According to PBEsol on rescaled r²SCAN geometries, a free-standing 1.28 nm diameter [001] nanowire of TiSi2 (space group Fddd) (crystal axes a, b, c in increasing length, each repeating unit containing 78 atoms as Ti26Si52, conduction along the wire length at 300 K) (remark: not checked against measurements; partly reconstructed from the ideal cut; functionals differ widely on its moments; very sensitive to the Fermi level) has a ballistic-limit conductance (chemical potential shift Δμ = -0.2 eV) of 2.04 G₀, a ballistic-limit conductance (chemical potential shift Δμ = -0.1 eV) of 1.62 G₀, a ballistic-limit conductance (chemical potential shift Δμ = +0.1 eV) of 1.92 G₀ and a ballistic-limit conductance (chemical potential shift Δμ = +0.2 eV) of 2.29 G₀.

According to DFT-r2SCAN, a near-interface Ga dangling bond (three N neighbours) with an extra H, Si3N4 on polar-face GaN (depth 0.6 Å in the GaN, Ga-polar (0001) face against Si3N4, interface 1) (remark: one site in one model; this method missed its lab check) has a Ga-H bond length, charge state 0 of 1.556 angstrom, a harmonic Ga-H stretch frequency at charge 0 of 1987 cm-1, an anharmonic Ga-H stretch LVM frequency, charge state 0 of 1940 cm-1, a Ga-D stretch frequency in the harmonic approximation, charge state 0 of 1415 cm-1 and an anharmonic Ga-D stretching frequency, charge state 0 of 1392 cm-1.

At the DD-PBE0 on HSE06 geometries level, Bi on Si's site in alpha-quartz SiO2 (space group P3221) (charge 0, spin 1/2, about C1 symmetry, nucleus: Si with 4 O at 1.59 to 1.63 Å, 1.62 Å from the atom with the most spin) shows a site spin magnetisation (Voronoi-cell integration) of 0.000 electrons.

According to collision-limit rate theory on ωB97M-V//ωB97X-D3(BJ), the gas-phase ligand exchange CuI + Al(N(CH3)2)3 → Cu(N(CH3)2) + Al(N(CH3)2)2I (remark: not checked against measurements; no saddle was found, and the real rate may be far lower; the pair may be trapped as a complex) has a log10 of an upper limit on the rate constant (cm³ molecule⁻¹ s⁻¹) at 100 °C in the high-pressure limit of -25.4, a log10 of an upper limit on the rate constant (cm³ molecule⁻¹ s⁻¹) at 200 °C in the high-pressure limit of -21.7, a log10 of an upper limit on the rate constant (cm³ molecule⁻¹ s⁻¹) at 300 °C in the high-pressure limit of -19.2 and a log10 of an upper limit on the rate constant (cm³ molecule⁻¹ s⁻¹) at 400 °C in the high-pressure limit of -17.4.

At the RPBE level, one Zr adatom at the triangular-microfaceted B step of the Zn(0001) surface (remark: the same calculation in r2SCAN+rVV10 missed its lab check on barriers; probably depends on the cell's size) shows an energy barrier for adatom hops across the upper terrace of 0.854 eV.

According to harmonic transition-state theory on r²SCAN+rVV10//rev-vdW-DF2, Ru(PF3)3(a) → Ru(PF3)2(a) + PF3(a), RuAl(110), Al/Ru termination (remark: the same calculation in rev-vdW-DF2 missed its lab check on barriers; a pose with a barely broken bond is lower; the slab's lower magnetic state isn't used) has a log10 of the reverse rate constant in s⁻¹ at 300 °C, per site at unit coverages of 4.8.

At the DFT-HSE06 level, As at the O position in m-ZrO2 (3-fold Zr-coordinated O site, mean distance 2.09 Å, total magnetic moment 1 μB for q = 0 and 0 μB for q = -1) (remark: it has rearranged away from the named sites; one charge is never the lowest (negative U); the host also self-traps holes; such barriers missed their lab check, and real ones can be far lower) shows an Eb (Marcus), hole capture, q = -1 of 1.71 eV.

At the RPBE level, interstitial C next to a vacancy of Al in Al3Ta (space group I4/mmm) (vacancy on the 2b Al site, D022 structure) (remark: not checked against measurements) shows a ΔEf relative to the most stable C site (Al-rich limit set by E_f = 0 for a native defect) of 0.71 eV, a ΔEf relative to the most stable C site (Ta-rich limit set by E_f = 0 for a native defect) of 0.04 eV and a ΔEf relative to the most stable C site (midpoint chemical potentials) of 0.37 eV.

According to RPBE on r²SCAN+rVV10 geometries, a ferroelectric o-phase (Pca21) HfO2 (001) layer between two grounded Ti-terminated TiN (111) contacts (8 cation planes thick, rock-salt TiN strained to fit the film, abrupt single-domain model, polarization counted from cubic fluorite, with 1/2 F added for each outermost cation at its top interface, polarized away from the top interface) (remark: not checked against measurements) has a ΔΦBn (top interface, vs. stoichiometric interface) of 0.18 eV.

At the r²SCAN-D4/SMD//B3LYP-D4 with no outer waters level, the aqueous conversion of [Hg(C5H7O2)(H2O)3]⁺ (roughly seesaw, singlet, ligand bound by 1 C) to [Hg(C5H7O2)(H2O)]⁺ (linear, singlet, ligand bound by 1 C) (balanced by liquid water; ligand, in any protonation state: acetylacetonate) (remark: not checked against measurements) shows a standard Gibbs free energy change at 25 °C of 1.3 kJ/mol.

At the rev-vdW-DF2 on r²SCAN+rVV10 geometries level, one Br guest atom on suspended monolayer graphene with a V2 vacancy in which the 4 rim carbons are replaced by O (remark: barely checked against measurements) shows an adsorption energy E_ads at the most favourable site (referenced to the free atom, positive means bound) of 1.46 eV, an E_ads(½ Br2) at the deepest site of -0.23 eV and a ΔE_trap at the deepest site (relative to a pristine-sheet adatom, negative if trapped) of -0.60 eV.

At the DFT-r2SCAN level, diffusion of the interstitial Cu along the Σ9 (221)[1-10] symmetric tilt grain boundary in rock-salt TiN (remark: not checked against measurements) shows an activation energy for migration along [1-10] of 1.39 eV.

At the r²SCAN molecular dynamics level, a recoiling B atom in BN (hexagonal BN structure, bonded to 3 N, 192-atom cell at 0 K, at r2SCAN+rVV10's lattice) (remark: not checked against measurements) shows an average displacement threshold energy for creating any lasting defect, over 6 random directions of 38.6 eV, a lowest threshold displacement energy for any lasting damage, of 10 directions tried of 23.7 eV, a mean displacement threshold energy for Frenkel pair creation, pair not necessarily involving the primary knock-on atom, averaged over 6 random recoil directions of 38.6 eV and a lowest TDE for a Frenkel defect, not necessarily of the recoiling atom, of 10 directions sampled of 23.7 eV.

At the LAK on r²SCAN geometries level, an O atom (bonded to 4 In; 2.83 Å from the defect) at interstitial H (charge +1; as a hydroxyl; nearest metals In at 2.6 Å, In at 2.7 Å, In at 2.8 Å, In at 2.9 Å and In at 2.9 Å) in amorphous In2O3 (a-In2O3) (remark: such values missed their lab check; a learned potential made the glass) shows a C_Q(¹⁷O) of -1.00 MHz.

At the DFT-HSE06 level, Rh at the Hf position in HfZrO4 (space group Pc) (polar orthorhombic phase, Hf and Zr in alternate (001) planes, charge 0, spin 1/2, about C1 symmetry, nucleus: O with 1 Rh at 1.94 Å and 2 Zr at 2.06 to 2.21 Å, 1.94 Å from the atom with the most spin) shows a ¹⁷O A-tensor eigenvalue of smallest magnitude of -2.26 MHz, a ¹⁷O principal hyperfine coupling constant (middle by magnitude) of 3.44 MHz, a ¹⁷O A-tensor eigenvalue of largest magnitude of -40.9 MHz and a core spin-polarisation contribution to A_iso(¹⁷O) of 8.42 MHz.

At the DFT-r2SCAN level, cleavage through a sheet of W on Mo sites in the (001) plane of MoSi2 (space group I4/mmm) (C11b structure, 2.44 W per nm² or 1 per 4 primitive cells of the plane, neutral cell, cut between atomic planes 1.33 Å apart, with Si outermost on both sides) shows an unrelaxed E_sep (opening δ = 0.25 Å) of 0.404 J/m2, an unrelaxed E_sep (opening δ = 0.45 Å) of 1.043 J/m2, an unrelaxed E_sep (opening δ = 0.58 Å) of 1.502 J/m2, an unrelaxed E_sep (opening δ = 0.65 Å) of 1.750 J/m2, an unrelaxed E_sep (opening δ = 0.9 Å) of 2.599 J/m2 and an unrelaxed E_sep (opening δ = 1.4 Å) of 3.890 J/m2.